| Crystal | Symmetry | Case | Functional | Result | expt. |
|---|---|---|---|---|---|
| orthorhombic MgScGe2 | #38 | Na on the Sc site, 14.3% Na doping | DFT-PBEsol | cell length a 3.770 Å; lattice parameter b 4.083 Å; unit-cell edge length c 9.967 Å; mean distance between the dopant and its 7 nearest neighbours 2.949 Å; volumetric strain based on volume per atom 1.609 % | - |
| SnPbZrTiO6 | Pmm2 | - | DFT-PBE | mean atomic volume 14.4 Å³/atom | - |
| orthorhombic HfTiGe2Si2(110) surface | #22 | 10.9 Å thick | DFT-PBE | vacuum work function 3.96 eV | - |
| WMo | Cmmm | (100) surface, 11.1 Å film | rVV10 | DOS near EF (about ±0.2 eV) 0.912 states/eV per atom | - |
| monoclinic BiSb3Te6 | #8 | neutral vacant Te site (site 4 of 6), 30-site supercell, all Δμ = 0 relative to the elemental phases | PBE+D3(BJ) | formation energy 1.27 eV | - |
| tetragonal silver tetrafluoroaurate | #140 | neutral vacant F site, 24-site supercell, all Δμ = 0 relative to the elemental phases | DFT-PBEsol | formation energy 2.93 eV | - |
| hexagonal gallium telluride | - | freestanding sheet, 1-layer | PBE+D3(BJ) | E_vac − E_VBM 5.32 eV | GaTe (C2/m): ionisation energy = 4.95 eV |
| TiAl2 | - | (001)-oriented film, roughly 12 Å in thickness, outermost Al sites occupied by Si | DFT-PBEsol | density of states at the Fermi level 0.557 states/eV per atom | - |